Computed values

Q: What does r2SCAN+rVV10 give for the RbSmS₂ (101̄4)/PrBr₃ (101̄0) interface?
A: The interface separation energy is 0.357 J m⁻², the shortest interatomic distance across the interface is 2.91 Å and the interface dipole is -1.45 eV.

Task: estimate the r2SCAN+rVV10 result for the Ag (111)/K₃Bi (0001) interface (remark: this method failed a lab check: work of separation).
Answer: interface separation energy 0.620 J m⁻²

Task: estimate the r2SCAN+rVV10 result for a Ta (110) coating on orthorhombic perovskite-type LaScO₃ (001) (remark: this method failed a lab check: a work of adhesion's change between two substrates).
Answer: work of interfacial separation per unit area 2.31 J m⁻², W_adh (upper limit 2 × metal surface energy) 2.31 J m⁻² and angle of contact 101 deg

Task: estimate the r2SCAN+rVV10 result for the KTaO₃ (110)/CuGaSe₂ (101) interface, lattice match 2.
Answer: interface separation energy 0.688 J m⁻², shortest interatomic distance across the interface 1.92 Å and interface dipole -0.909 eV